Simulation summary

DFT (LDA) predicts that L12 Pt3Ni in Pm-3m has a computed band gap of 0.00 eV.